Calculated properties

compound, symmetry, case, method, remark, result
Sr₂HgGe, Fm3̄m, "neutral interstitial argon atom (Arᵢ), calculated in a cell of 32 atoms", r2SCAN, -, largest shift of a host atom 0.992 Å
Nb4Pt, Fmmm, "(100) surface, 3.4 Å film", PBEsol, -, work function 3.85 eV
Rb₂KTlI₄, P2/m, "neutral thallium vacancy (V_Tl), 32-atom supercell, referenced to the pure elements", LDA, doubtful: it includes the strain energy of another functional's geometry, formation energy 2.19 eV
tantalum disilicide (TaSi₂), P3₂12, "silicon-site copper (Cu_Si), sublattice concentration 1/18", r2SCAN, -, density of states within about 0.4 eV of the Fermi level 0.256 states/eV per atom